Simulation summary

[vdW-DF-cx] Pb2TeS (space group R-3m): atomic volume = 30.1 A^3/atom
[DFT (PBE)] Pb2BiNbO6 (space group Amm2), uniaxial strain ∥ [001]: -2%: lattice parameter a = 8.089 Å, unit-cell parameter b = 6.423 Å, lattice constant c = 6.881 Å, crystallographic density Dx = 7.546 g/cm^3, average nearest-neighbour interatomic distance = 2.074 Å, shortest Nb–neighbor distance in the first coordination shell = 1.829 Å
[PET-OMat-S (machine-learned potential)] B1 TaC: compression modulus = 323 GPa; vs measured: bulk modulus = 330 GPa (298 K, isothermal)
[MACE-MPA-0 (machine-learned potential)] TiGeO4 (space group Cmmm), constrained to the SnGeO4 lattice: softest optical mode frequency at q = 0 (negative if unstable) = -125.5 1/cm
[DFT (PBEsol)] Ti2CSi (space group Pmm2), +0.8% biaxial strain parallel to (001): calculated VBM–CBM gap = 0.00 eV
[HSE06@PBE] ordered W0.5Mo0.5O3 (space group P4mm), under 9 GPa pressure: calculated smallest valence-to-conduction band gap at the same k-point = 1.850 eV
[DFT (PBE)] BiSbSe3, 2D sheet: average nearest-neighbour interatomic distance = 2.883 Å, vertical distance between the top and bottom atoms = 6.976 Å, lattice parameter a = 4.122 Å, average distance from the Se site to the atoms in its nearest-neighbour shell = 2.954 Å
[DFT (PBEsol)] TiNb3Ru6Al2 (space group P-3m1): enthalpy of formation = -0.59 eV atom⁻¹
[SevenNet-0 (machine-learned potential)] ScPb2TaO6 (space group Pmm2): enthalpy of formation = -2.39 eV atom⁻¹
[DFT (PBEsol)] LaYAl2O6 (space group R32): enthalpy of formation = -3.37 eV atom⁻¹
[DFT (PBE)] tetragonal perovskite BaTiO3, uniaxial strain ∥ [001]: -2%: softest optical mode frequency at q = 0 (negative if unstable) = -167.1 1/cm, average ε∞ = 5.983, isotropically averaged refractive index n(λ → ∞) = 2.446, refractive index difference ne − no = -0.197; vs measured: unstrained BaTiO3 (P4mm): electronic permittivity = 5.4, refractive index = 2.4 (average index); unstrained BaTiO3 (tetragonal, P4mm): size of the birefringence = 0.055 (single crystal, 298 K, negative, n_c - n_a = -0.055)
[DFT (PBE)] PdIr3Ge4 (space group Pm): enthalpy of formation = -0.37 eV atom⁻¹
[PBE+D3(BJ)] ReSTe (space group P63mc): DOS within ~0.2 eV of EF = 0.775 states/eV per atom, G_VRH = 33.78 GPa, E_VRH = 84.92 GPa, single-crystal elastic constant C11 = 143.3 GPa, single-crystal elastic constant C12 = 27.57 GPa, single-crystal elastic constant C13 = 34.81 GPa
[PBE+D3(BJ)] BaI2 (space group P-3m1): softest optical mode frequency at q = 0 (negative if unstable) = 69.43 1/cm, average ε∞ = 3.504, isotropically averaged refractive index n(λ → ∞) = 1.872, refractive index difference ne − no = -0.085
[PW91] Be5Zr (space group P6/mmm): DOS within ~0.2 eV of EF = 0.256 states/eV per atom
[DFT (PBEsol)] InP (space group P6_3/mmc): DOS within ~0.2 eV of EF = 0.361 states/eV per atom, mean Fermi speed = 6.834 10⁵ m/s, E − EWZ = 245.0 meV atom⁻¹